Calculated properties

According to r2SCAN, monoclinic Cu₃AuAg₂Zn₈ (Pm, no. 6) (remark: doubtful: the cells may differ in a second way, such as a distortion that only some of them made, so their differences needn't come from the stated change) has a mixing energy relative to Au₂AgZn₄ and Cu₂AgZn₄ in the R-3m structure of 11.05 meV per atom.
At the WC level, monoclinic CuAuAgZn₄ (P2/m, no. 10) (remark: doubtful: it includes the strain energy of another functional's geometry) shows a mixing energy relative to Au₂AgZn₄ and Cu₂AgZn₄ in the R-3m structure of 33.53 meV per atom.